DFT results

Compound  Symmetry  Functional  Mean distance between the Ni site and its first-shell neighbors [Å]
Ni5Si2  C2/c, monoclinic  DFT-r2SCAN  2.384
Ni3Te4  C2/m, monoclinic  DFT-r2SCAN  2.816
Sr2Ni2CP2  C2/m, monoclinic  DFT-r2SCAN  1.760
Y4Ni4Ga  C2/m, monoclinic  DFT-r2SCAN  2.721
Mo2WNi3AlGe2  Pm, monoclinic  DFT-r2SCAN  2.613